Task: estimate the r²SCAN result for the (001) surface of Ta4SiSe8 in F-43m (5.2 Å film).
Answer: ⟨dNN⟩ 2.476 Å, height difference between the highest and lowest nuclei in the film 3.547 Å and min. internuclear distance 2.338 Å

Task: estimate the r²SCAN result for a Zn substitutional on Cu (Zn_Cu) in infinite-layer CuCaO₂ (1 in 8).
Answer: lattice constant a 3.847 Å, c-axis length 3.161 Å, average distance from the impurity site to the 4 nearest atoms 1.956 Å and atomic volume change ΔΩ/Ω0 0.599 %

Q: What does HSE06 give for a Mn substitutional on Nb (Mn_Nb) in AlCoNb in I4mm (1 in 9) (remark: doubtful: it includes the strain energy of another functional's geometry)?
A: The ΔE_sub is 0.77 eV.

Q: What does RS-DDH give for a Ca substitutional on Sn (Ca_Sn) (site 2 of 2) in SnS₂ in R3̄m (1 in 12)?
A: The net μ_spin per cell is 2 μB.

Q: What does SevenNet-0 (machine-learned potential) give for a neutral H interstitial in Mg3Ga in P-6m2 (48-atom cell, Mg-rich)?
A: The E_form is -0.16 eV.

Task: estimate the r²SCAN result for a Ti substitutional on vanadium (Ti_V) in VAg₂AsO₆ in P1̄ (1 in 4).
Answer: lattice constant a 6.256 Å, unit-cell parameter b 6.485 Å, c-axis length 7.175 Å, average distance from the impurity site to the 4 nearest atoms 1.897 Å and atomic volume change ΔΩ/Ω0 0.340 %

Q: What does PBEsol give for the (001) surface of NpS in Fm-3m (5.4 Å film)?
A: The net spin moment is 2.08 μB per atom.

Task: estimate the optB88-vdW result for P substituting for S (site 5 of 5) in Mg2Pb5S5Se2 in Cm (1 in 15) (remark: doubtful: it includes the strain energy of another functional's geometry).
Answer: ΔE_sub 2.53 eV

Q: What does PBEsol+DMFT give for a (101)-oriented film of Cu₂V (about 10 Å thick ({331} on the underlying cubic axes))?
A: The largest long-lived d-shell local moment in the paramagnetic state is 1.020 μB, the maximum short-time (τ = 0) d-shell moment is 2.234 μB and the quasiparticle mass renormalisation is 1.564.

Task: estimate the LDA result for a (100) slab of AlNaSi in P4/nmm (6.2 Å film).
Answer: work function Φ 3.94 eV

Q: What does r²SCAN give for a W substitutional on Hf (W_Hf) in Ni₉Hf₂Mg in P4/mmm (1 in 8) (remark: doubtful)?
A: The ΔE_sub is 1.42 eV.

Task: estimate the PBEsol result for NiCu4 in I4/m.
Answer: near-Fermi-level density of states (DOS, window half-width ≈ 0.2 eV) 0.427 states/eV per atom

Task: estimate the r²SCAN result for a (100) slab of In₂Au₂La in I4/mmm (6.5 Å film).
Answer: ⟨dNN⟩ 2.839 Å, height difference between the highest and lowest nuclei in the film 4.762 Å and min. internuclear distance 2.682 Å

Q: What does HSE06 give for a neutral Se vacancy (V_Se) (next to 2 Hf and 1 Sn) in a sheet of Sn₂HfS₂Se₄ (27-atom cell)?
A: The z_max − z_min of the atomic positions is 3.329 Å, the mean outward relaxation of the nearest neighbours around the defect is 0.147 Å and the maximum host-atom displacement Δr_max is 0.516 Å.

Q: What does r2SCAN+D3(BJ)-ATM give for a 2D form of AsS₂ in C2 (3 layers)?
A: The hole eff. mass (directional harmonic avg.) is 0.509 m0.

Task: estimate the PET-OMat-S (machine-learned potential) result for a Ga substitutional on Au (Ga_Au) (4-fold site) in Al₄Au₃IrLa₂ in C222 (1 in 9).
Answer: ΔE_sub 0.36 eV

Q: What does PET-OMat-S (machine-learned potential) give for AlGa₂PAs₂ in Imm2?
A: The G_VRH is 41.28 GPa, the aggregate Young's modulus Y (VRH) is 102.7 GPa, the polycrystalline Poisson's ratio ν (Hill average) is 0.244, the Vickers hardness predicted by an empirical model is 6.234 GPa, the longitudinal wave velocity of the polycrystalline aggregate is 5.365 km s⁻¹ and the shear sound speed (polycrystalline) is 3.123 km s⁻¹.

Q: What does SevenNet-l3i5 (machine-learned potential) give for Ni₄Sn₂SeS₅ in Cm (remark: doubtful: it relaxed to a cell whose proportions differ from the given one's by over 8%)?
A: The incompressibility is 46 GPa.

Task: estimate the r2SCAN+rVV10 result for Mo₂STe₃ in Pmm2.
Answer: lattice constant a 3.447 Å, unit-cell parameter b 13.96 Å and c-axis length 5.969 Å

Q: What does PBEsol give for a (101) slab of In₃La₅ in I4/mcm (5.5 Å film)?
A: The work function Φ is 3.06 eV.

Q: What does BEEF-vdW give for a (110) slab of InRu₃Nb₂ in P4/mmm (6.7 Å film)?
A: The work function Φ is 4.71 eV.

Q: What does r²SCAN give for a neutral Si vacancy (site 3 of 4) in SnSi7Ge8 in Amm2 (48-atom cell, from the pure elements) (remark: doubtful)?
A: The E_form is 3.18 eV.

Q: What does rev-vdW-DF2 give for a 2D form of CuO₂ in R3̄m (2 layers)?
A: The near-Fermi-level density of states (DOS, window half-width ≈ 0.2 eV) is 1.210 states/eV per atom.

Task: estimate the r2SCAN+SOC result for a La substitutional on Ba (La_Ba) (next to 3 O) in IrBa₆O₂ in C2/m (1 in 18).
Answer: near-Fermi-level density of states (DOS, window half-width ≈ 0.4 eV) 0.684 states/eV per atom